Calculated properties

| Compound | Case | Method | Remark | Result |
|---|---|---|---|---|
| Pt(CH2CHCH2)2 + SiH2Cl2 → Pt(CH2CHCH2)Cl + SiH2ClCH2CHCH2 (gas-phase ligand exchange) | - | transition-state theory with Eckart tunneling on ωB97M-V//ωB97X-D3(BJ) | not checked against measurements | base-10 logarithm of the high-pressure-limit probability of reaction per collision at 100 °C -17.1; base-10 logarithm of the high-pressure-limit probability of reaction per collision at 200 °C -14.7; base-10 logarithm of the high-pressure-limit probability of reaction per collision at 300 °C -13.2; base-10 logarithm of the high-pressure-limit probability of reaction per collision at 400 °C -12.1 |
| β-Si3N4(0001) with surface group densities of 6.0 nm⁻² for NH2 and 6.0 nm⁻² for NH | etch step (*N)2(*NH)Hf(NH2) + HF(g) + H2O(g) → (*N)2(*NH)HfF + H2O(g) + NH3(g) (HF replacing NH2, with H2O as the proton's relay; Hf in place of the reacting Si atom; the site also has a dative bond to *NH), 1.50 nm² surface cell | r2SCAN+rVV10 | - | length of the new hafnium–fluorine bond in the reaction product 1.96 angstrom |
| neutral B–O bond hydrolysis in B(OH)2–OB(OH)2 (B2O3 cluster model) in water | associative pathway in pure water, 3 extra explicit H2O | LC-ωPBE-D3(BJ)/SMD//B3LYP-D4 | this method missed its lab check | product-complex free energy at 25 °C, referenced to the free reactants 2.8 kJ/mol |
| gaseous AsCl2Br⁺ | doublet, cation of: bromodichloroarsine | ωB97X-D3(BJ) | - | zero-point energy 0.108 eV |
| (10-11) symmetric tilt boundary about the [1-210] axis in hexagonal close-packed Zr | - | r²SCAN | r2SCAN puts another bulk phase lower | radius of the largest empty sphere, measured to the nearest atom center 2.26 angstrom |
| the reaction HCO* → CH* + O* on Rh(211) | - | RPBE//rev-vdW-DF2 | not checked against measurements | reaction energy with each species adsorbed separately -0.50 eV |
| single N atom on freestanding pristine hexagonal 2L-SiO2 | - | HSE06-D3(BJ) on r2SCAN+rVV10 geometries | barely checked against measurements; a lower state that displaces an atom of the sheet isn't counted | adsorption energy E_ads at the most favourable site (referenced to the free atom, positive means bound) 0.11 eV; energy relative to ½ N2 (at its deepest site) 4.76 eV |
| a 3-layer stack of InSe in AbbA BccB AbbA stacking | sites lettered from the bottom, anions in capitals | r2SCAN+rVV10 | not checked against measurements | change in average atomic-site electrostatic potential from layer 1 to layer 2 (numbered from the bottom up) 10.7 mV; 2D electron density gained by layer 2 from layer 1 beneath it 0.24 ×10¹² cm⁻²; change in average atomic-site electrostatic potential from layer 2 to layer 3 (numbered from the bottom up) -10.7 mV; 2D electron density gained by layer 3 from layer 2 beneath it -0.24 ×10¹² cm⁻² |
| amorphous In-Zn mixed oxide with a molar In-to-Zn ratio of 1:1 | In atom (bonded to 5 O; 2.85 Å from the defect) at interstitial H (charge +1; as a hydroxyl; nearest metals In at 2.6 Å, In at 2.6 Å, In at 2.7 Å, In at 2.8 Å and In at 2.8 Å) | LAK on r2SCAN geometries | such values missed their lab check, which had only other elements; a learned potential made the glass; includes a lasting rearrangement of the glass | ¹¹⁵In NQCC (C_Q) -282 MHz |
| wurtzite GaN | O incorporated on the N sublattice, charge state +1, free-carrier scattering neglected, defect concentration 1 × 10²⁰ cm⁻³, directionally averaged | r2SCAN + T-matrix and Boltzmann transport | this method missed its lab check on dopants that give free carriers; the defect's scattering is probably a little low | κL (300 K, defect IFC perturbation only) 197 W/(m·K) |
| isolated Cu adatom on Cl-passivated Si(111) with one Cl per top-layer Si atom | - | transition-state theory on PBEsol with r2SCAN+rVV10's prefactor | the same calculation in r2SCAN+rVV10 missed its lab check on barriers | jump rate per path along the easiest diffusion direction at 25 °C 4.5e+10 s⁻¹ |
| CsCl-type RuSi(110) slab with one F-for-Ru substitution 4.2 Å below its Ru/Si-terminated surface | structural relaxation displaces fluorine from the site | rev-vdW-DF2 | this method missed its lab check on pure metals | energy to replace one ruthenium atom with fluorine, referred to gaseous HF less half a molecule of H2 and to solid ruthenium 3.94 eV |